formula & method & remark & result \\
\hline
film of Fe(110) on TiN(110) & r2SCAN+rVV10 & - & ideal work of separation 3.73 J m⁻²; work of adhesion (capped at twice the metal surface energy) 3.73 J m⁻²; contact angle (CA) 72 deg; interface distance d$_{int}$ 1.96 angstrom \\
C2/m MgV2O6(001) on P-3m1 HfSe2(0001) & r2SCAN+rVV10 & - & ideal work of separation 0.28 J m⁻²; shortest nearest-neighbour distance across the interface 3.08 angstrom; interfacial dipole 0.32 eV \\
Fm-3m ErAs(100) on P41212 Ti5Si4(001) & r2SCAN+rVV10 & - & ideal work of separation 1.71 J m⁻²; shortest nearest-neighbour distance across the interface 2.51 angstrom; V$_{CPD}$ 0.54 eV \\
R32 Ni$_{3}$Se$_{2}$(01$\bar{1}$2) deposited on I$\bar{4}$2d CdGeAs$_{2}$(101) & r2SCAN+rVV10 & this method failed a lab check: work of separation & ideal work of separation 0.98 J m⁻² \\
F-43m ZnS(110) on Pbam Ca2SnO4(101) & r2SCAN+rVV10 & - & ideal work of separation 0.87 J m⁻²; shortest nearest-neighbour distance across the interface 1.95 angstrom; interfacial dipole 1.63 eV \\
film of Sb(0001) on VN(110) & r2SCAN+rVV10 & - & ideal work of separation 1.20 J m⁻²; work of adhesion (capped at twice the metal surface energy) 0.60 J m⁻²; contact angle (CA) 0 deg; interface distance d$_{int}$ 2.31 angstrom \\
Pbam Ti$_{9}$Se$_{2}$(010) deposited on P$\bar{3}$m1 PtTe$_{2}$(0001) & r2SCAN+rVV10 & - & ideal work of separation 1.23 J m⁻²; shortest nearest-neighbour distance across the interface 2.69 angstrom; V$_{CPD}$ -0.41 eV \\
F$\bar{4}$3m SiC(111)B deposited on P6$_{3}$/mmc WS$_{2}$(0001) & r2SCAN+rVV10 & - & ideal work of separation 0.60 J m⁻²; shortest nearest-neighbour distance across the interface 2.31 angstrom; interfacial dipole 0.60 eV \\